First-principles data

the aqueous oxidation of the Si-Si bond of Si(SiH3)2(OH)-SiH3 (a cluster model of silicon) by HO2⁻, 2 further explicit waters, etchant at 1 mol/L, multistep oxidation
functional: PBE0-D3(BJ)/SMD//B3LYP-D4
remark: this method missed its lab check; the change with temperature is unreliable
log10 of the Eyring rate constant per bond (s⁻¹) at 80 °C and 1 M etchant: 7.8

attack of aqueous F⁻, accompanied by NH$_4$⁺, that breaks the Si–Si bond of the Si cluster model SiH(SiH$_3$)$_2$-SiH$_3$, 3 further explicit waters, etchant at 1 mol/L, its parts already together, associative path
functional: PBE0-D3(BJ)/SMD//B3LYP-D4
remark: this method missed its lab check; the change with temperature is unreliable
per-bond log10 TST rate (rate in s⁻¹) for 1 M preassociated etchant at T = 80 °C: -8.0

the aqueous cleavage of the Si-N bond of Si(OH)3-NH2 (a cluster model of silicon nitride) by H3PO4, 1 further explicit water, etchant at 1 mol/L, associative path
functional: PBE0-D3(BJ)/SMD//B3LYP-D4
remark: this method missed its lab check; the change with temperature is unreliable; ωB97M-V's Si-N barriers are far below those from measured etch rates
log10 of the Eyring rate constant per bond (s⁻¹) at 80 °C and 1 M etchant: 9.2
log10 of the Eyring rate constant per bond (s⁻¹) at 160 °C and 1 M etchant: 10.1

aqueous Ge(OH)$_3$-F + HCl reaction (Ge-F cleavage), 3 further explicit waters, etchant at 1 mol/L, its parts already together, associative path
functional: DLPNO-CCSD(T)/CBS//B3LYP-D4 plus ωB97M-V/SMD solvation
remark: this method missed its lab check; the change with temperature is unreliable
per-bond log10 TST rate (rate in s⁻¹) for 1 M preassociated etchant at T = 80 °C: 6.1

Ge-H oxidation in Ge(SiH$_3$)F$_2$-H (SiGe model cluster) by CH3COOOH(aq), 3 further explicit waters, etchant at 1 mol/L, multistep oxidation
functional: PBE0-D3(BJ)/SMD//B3LYP-D4
remark: this method missed its lab check; the change with temperature is unreliable; ωB97M-V's barriers for Ge and SiGe are far above those from measured etch rates
log10 of the Eyring rate constant per bond (s⁻¹) at 80 °C and 1 M etchant: -5.7

wet-chemical oxidation of the Ge–Ge bond in the germanium model GeH(GeH$_3$)F-GeH$_3$ with aqueous H$_2$O$_2$ as the oxidant, 3 further explicit waters, etchant at 1 mol/L, multistep oxidation
functional: PBE0-D3(BJ)/SMD//B3LYP-D4
remark: this method missed its lab check; the change with temperature is unreliable; ωB97M-V's barriers for Ge and SiGe are far above those from measured etch rates
log10 of the Eyring rate constant per bond (s⁻¹) at 80 °C and 1 M etchant: -6.5

the aqueous cleavage of the Si-O bond of Si(OH)2(O⁻)-OSiH3 (a cluster model of SiO2 in an alkali) by water, 3 further explicit waters, in pure water, associative path
functional: ωB97M-V/C-PCM//B3LYP-D4
remark: this method missed its lab check; the change with temperature is unreliable
log10(k$_{Eyring}$/s⁻¹) per bond at 80 °C in pure water: 5.3
log10(k$_{Eyring}$/s⁻¹) per bond at 160 °C in pure water: 6.6

oxidation of the SiGe model compound GeH(SiH$_3$)(OH)–H at the Ge–H bond with HO$_2$⁻ in aqueous solution, 3 further explicit waters, etchant at 1 mol/L, multistep oxidation
functional: PBE0-D3(BJ)/SMD//B3LYP-D4
remark: this method missed its lab check; the change with temperature is unreliable; ωB97M-V's barriers for Ge and SiGe are far above those from measured etch rates
log10 of the Eyring rate constant per bond (s⁻¹) at 80 °C and 1 M etchant: -3.3

the aqueous oxidation of the Si-B bond of Si(OH)3-BH3⁻ (a cluster model of boron-doped silicon) by peracetic acid, 3 further explicit waters, etchant at 1 mol/L, one-step oxidation
functional: PBE0-D3(BJ)/SMD//B3LYP-D4
remark: this method missed its lab check; the change with temperature is unreliable
log10 of the Eyring rate constant per bond (s⁻¹) at 80 °C and 1 M etchant: -1.6

wet chemical oxidation of the Si-Ge bond in SiGe (cluster model Si(GeH$_3$)(OH)$_2$-GeH$_3$) by HO$_2$⁻ in water, 3 further explicit waters, etchant at 1 mol/L, multistep oxidation
functional: LC-ωPBE-D3(BJ)/SMD//B3LYP-D4
remark: this method missed its lab check; the change with temperature is unreliable; ωB97M-V's barriers for Ge and SiGe are far above those from measured etch rates
log10 of the Eyring rate constant per bond (s⁻¹) at 80 °C and 1 M etchant: 4.8

aqueous cleavage of the Ge-F bond of [GeF5-F]²⁻ by water (helped by HF), 3 further explicit waters, etchant at 1 mol/L, dissociative path
functional: PBE0-D3(BJ)/SMD//B3LYP-D4
remark: this method missed its lab check; the change with temperature is unreliable; continuum solvation is poor at so high a charge
log10 of the Eyring rate constant per bond (s⁻¹) at 80 °C and 1 M etchant: -0.2

aqueous cleavage of the Al-O bond of [AlF2(H2O)3-OH2]⁺ by water, 3 further explicit waters, in pure water, water exchange
functional: ωB97M-V/C-PCM//B3LYP-D4
remark: this method missed its lab check; the change with temperature is unreliable; ωB97M-V's barriers on metals are below measured ones
log10(k$_{Eyring}$/s⁻¹) per bond at 80 °C in pure water: 7.1
log10(k$_{Eyring}$/s⁻¹) per bond at 160 °C in pure water: 6.5

the aqueous oxidation of the Si-H bond of Si(SiH3)F2-H (a cluster model of silicon) by HO2⁻, 3 further explicit waters, etchant at 1 mol/L, multistep oxidation
functional: PBE0-D3(BJ)/SMD//B3LYP-D4
remark: this method missed its lab check; the change with temperature is unreliable
log10 of the Eyring rate constant per bond (s⁻¹) at 80 °C and 1 M etchant: 5.3

cleavage of the Hf–O bond by aqueous F⁻ in the Hf(OH)$_3$-OHf(OH)$_3$ cluster model of HfO$_2$, 1 further explicit water, etchant at 1 mol/L, a path on which the metal first binds the new group
functional: r²SCAN-D4/SMD//B3LYP-D4
remark: this method missed its lab check; the change with temperature is unreliable; the metal has fewer neighbors than in many solids, so may react far more easily than its film; the metal may hold too few waters; with so few waters the separated reactants lie too high, so the etchant seems too reactive; ωB97M-V's barriers on metals are below measured ones; forms with a further bridge, which can be much lower, were left out
log10 of the Eyring rate constant per bond (s⁻¹) at 80 °C and 1 M etchant: 3.8

the aqueous cleavage of the Si-O bond of Si(OH)2F-OSiH3 (a cluster model of SiO2) by HF2⁻ with NH4⁺, 3 further explicit waters, etchant at 1 mol/L, its parts already together, associative path
functional: PBE0-D3(BJ)/SMD//B3LYP-D4
remark: this method missed its lab check; the change with temperature is unreliable
per-bond log10 TST rate (rate in s⁻¹) for 1 M preassociated etchant at T = 80 °C: 4.7

the aqueous cleavage of the Si-Si bond of SiF-Si under the dimer of a nine-atom cage cut from Si(100) and capped with H (a cluster model of silicon) by F⁻, 3 further explicit waters, etchant at 1 mol/L, associative path
functional: ωB97M-V/C-PCM//B3LYP-D4
remark: this method missed its lab check; the change with temperature is unreliable; rough, as its top isn't a saddle
log10 of the Eyring rate constant per bond (s⁻¹) at 80 °C and 1 M etchant: 2.7

aqueous cleavage of the Sn-O bond of Sn(CH3)(OH)2-OSn(OH)2CH3 (a cluster model of a tin-oxo resist) by water, 3 further explicit waters, in pure water, hydrolysis
functional: r²SCAN-D4/SMD//B3LYP-D4
remark: this method missed its lab check; the change with temperature is unreliable; the metal has fewer neighbors than in many solids, so may react far more easily than its film; the metal may hold too few waters; ωB97M-V's barriers on metals are below measured ones; forms with a further bridge, which can be much lower, were left out
log10(k$_{Eyring}$/s⁻¹) per bond at 80 °C in pure water: 9.5
log10(k$_{Eyring}$/s⁻¹) per bond at 160 °C in pure water: 8.4

the aqueous cleavage of the Si-O bond of Si(OH)3-OSiH3 (a cluster model of SiO2) by NH2O⁻, 3 further explicit waters, etchant at 1 mol/L, associative path
functional: ωB97M-V/C-PCM//B3LYP-D4
remark: this method missed its lab check; the change with temperature is unreliable
log10 of the Eyring rate constant per bond (s⁻¹) at 80 °C and 1 M etchant: 4.0

attack by water, facilitated by aqueous H$_2$PO$_4$⁻, that cleaves the Si–N linkage of a Si(NHSiH$_3$)$_2$F-NHSiH$_3$ cluster representing silicon nitride, 3 further explicit waters, etchant at 1 mol/L, associative path
functional: r²SCAN-D4/SMD//B3LYP-D4
remark: this method missed its lab check; the change with temperature is unreliable; ωB97M-V's Si-N barriers are far below those from measured etch rates
log10 of the Eyring rate constant per bond (s⁻¹) at 80 °C and 1 M etchant: 5.5
log10 of the Eyring rate constant per bond (s⁻¹) at 160 °C and 1 M etchant: 5.1

neutral In–P bond hydrolysis in In(OH)$_2$(H$_2$O)–PH$_2$ (InP cluster model) in water, 3 further explicit waters, in pure water, hydrolysis
functional: ωB97M-V/C-PCM//B3LYP-D4
remark: this method missed its lab check; the change with temperature is unreliable; rough, as its top isn't a saddle; the metal has fewer neighbors than in many solids, so may react far more easily than its film; the metal may hold too few waters; ωB97M-V's barriers on metals are below measured ones
log10(k$_{Eyring}$/s⁻¹) per bond at 80 °C in pure water: -4.5
log10(k$_{Eyring}$/s⁻¹) per bond at 160 °C in pure water: -2.7

aqueous oxidation of the Si-Sb bond of SiH2(OH)-SbH2 (a cluster model of antimony-doped silicon) by peracetic acid, 3 further explicit waters, etchant at 1 mol/L, multistep oxidation
functional: ωB97M-V/C-PCM//B3LYP-D4
remark: this method missed its lab check; the change with temperature is unreliable; B3LYP-D4 and ωB97M-V disagree, so the saddle may be misplaced
log10 of the Eyring rate constant per bond (s⁻¹) at 80 °C and 1 M etchant: -2.1

attack of aqueous HF on Si(SiH$_3$)(OH)$_2$–H (molecular model of Si) with Si–H bond rupture, 3 further explicit waters, etchant at 1 mol/L, associative path
functional: PBE0-D3(BJ)/SMD//B3LYP-D4
remark: this method missed its lab check; the change with temperature is unreliable
log10 of the Eyring rate constant per bond (s⁻¹) at 80 °C and 1 M etchant: 3.1

Si–N bond cleavage by F⁻ in the silicon nitride cluster model Si(NH$_2$)F$_2$-N(SiH$_3$)$_2$ in aqueous solution, 3 further explicit waters, etchant at 1 mol/L, associative path
functional: PBE0-D3(BJ)/SMD//B3LYP-D4
remark: this method missed its lab check; the change with temperature is unreliable; probably overstates the barrier, as another protonated group would leave first; ωB97M-V's Si-N barriers are far below those from measured etch rates
log10 of the Eyring rate constant per bond (s⁻¹) at 80 °C and 1 M etchant: 3.1

acid-assisted (H$_3$O⁺) Si–N bond breaking by H2O at Si(OH)$_2$-NH in the Si3N4 model ring Si(OH)$_2$NH(SiH$_2$NH)$_2$ in aqueous medium, 3 further explicit waters, etchant at 1 mol/L, associative path
functional: PBE0-D3(BJ)/SMD//B3LYP-D4
remark: this method missed its lab check; the change with temperature is unreliable; ωB97M-V's Si-N barriers are far below those from measured etch rates
log10 of the Eyring rate constant per bond (s⁻¹) at 80 °C and 1 M etchant: 4.9
log10 of the Eyring rate constant per bond (s⁻¹) at 160 °C and 1 M etchant: 4.1

the aqueous cleavage of the Si-O bond of SiF2-O in the ring SiF2O(SiH2O)4 (a cluster model of SiO2) by HF, 3 further explicit waters, etchant at 1 mol/L, associative path
functional: LC-ωPBE-D3(BJ)/SMD//B3LYP-D4
remark: this method missed its lab check; the change with temperature is unreliable
log10 of the Eyring rate constant per bond (s⁻¹) at 80 °C and 1 M etchant: 4.1

aqueous oxidation of the Si-Si bond of SiH(OSiH3)2-SiH3 (a cluster model of silicon's native oxide) by HO2⁻, 3 further explicit waters, etchant at 1 mol/L, multistep oxidation
functional: PBE0-D3(BJ)/SMD//B3LYP-D4
remark: this method missed its lab check; the change with temperature is unreliable
log10 of the Eyring rate constant per bond (s⁻¹) at 80 °C and 1 M etchant: 7.4

zinc–oxygen bond breaking in Zn(OH)(H$_2$O)$_2$–OGa(OH)$_2$(H$_2$O) on reaction with HCl in water (cluster model of an oxide of indium, gallium, zinc or tin, for example IGZO or ITO), 3 further explicit waters, etchant at 1 mol/L, its parts already together, a path on which the metal first binds the new group
functional: ωB97M-V/C-PCM//B3LYP-D4
remark: this method missed its lab check; the change with temperature is unreliable; the metal has fewer neighbors than in many solids, so may react far more easily than its film; the metal may hold too few waters; ωB97M-V's barriers on metals are below measured ones; forms with a further bridge, which can be much lower, were left out
per-bond log10 TST rate (rate in s⁻¹) for 1 M preassociated etchant at T = 80 °C: 9.7

aqueous AlF$_2$(H$_2$O)$_3$-F + HF reaction (Al-F cleavage), 3 further explicit waters, etchant at 1 mol/L, a path on which the metal first binds the new group
functional: DLPNO-CCSD(T)/CBS//B3LYP-D4 plus ωB97M-V/SMD solvation
remark: this method missed its lab check; the change with temperature is unreliable; ωB97M-V's barriers on metals are below measured ones
log10 of the Eyring rate constant per bond (s⁻¹) at 80 °C and 1 M etchant: 7.4

Ta-O cleavage by aqueous acetic acid in a TaO(OH)$_2$-OTaO(OH)$_2$ cluster representing Ta$_2$O$_5$, 3 further explicit waters, etchant at 1 mol/L, a path on which the metal first binds the new group
functional: LC-ωPBE-D3(BJ)/SMD//B3LYP-D4
remark: this method missed its lab check; the change with temperature is unreliable; the metal has fewer neighbors than in many solids, so may react far more easily than its film; the metal may hold too few waters; ωB97M-V's barriers on metals are below measured ones; forms with a further bridge, which can be much lower, were left out
log10 of the Eyring rate constant per bond (s⁻¹) at 80 °C and 1 M etchant: 1.0

the aqueous oxidation of the Ge-Ge bond of Ge(OH)3-GeH3 (a cluster model of germanium) by HO2⁻, 3 further explicit waters, etchant at 1 mol/L, multistep oxidation
functional: ωB97M-V/C-PCM//B3LYP-D4
remark: this method missed its lab check; the change with temperature is unreliable; probably too high, as this functional overestimates saddles with a long O-O bond; ωB97M-V's barriers for Ge and SiGe are far above those from measured etch rates
log10 of the Eyring rate constant per bond (s⁻¹) at 80 °C and 1 M etchant: 2.6

In–O bond cleavage in the In silicate cluster model [In(OH)$_3$-OSi(OH)$_3$]⁻ by OH⁻ in aqueous solution, 3 further explicit waters, etchant at 1 mol/L, hydrolysis
functional: PBE0-D3(BJ)/SMD//B3LYP-D4
remark: this method missed its lab check; the change with temperature is unreliable; continuum solvation is poor at so high a charge; the metal has fewer neighbors than in many solids, so may react far more easily than its film; the metal may hold too few waters; ωB97M-V's barriers on metals are below measured ones; forms with a further bridge, which can be much lower, were left out
log10 of the Eyring rate constant per bond (s⁻¹) at 80 °C and 1 M etchant: 7.2

splitting of the Ge–Ge bond of the SiGe model cluster GeH(GeH$_3$)(SiH$_3$)-GeH$_3$ in water with OH⁻ as the etching species, 3 further explicit waters, etchant at 1 mol/L, direct path with no adduct
functional: PBE0-D3(BJ)/SMD//B3LYP-D4
remark: this method missed its lab check; the change with temperature is unreliable; ωB97M-V's barriers for Ge and SiGe are far above those from measured etch rates
log10 of the Eyring rate constant per bond (s⁻¹) at 80 °C and 1 M etchant: -5.3